DFT results

2H-GaCuO2, neutral Ga-on-Cu antisite defect (Ga_Cu), 32-atom cell, chemical potentials of the pure elements by PBEsol -> formation energy 0.16 eV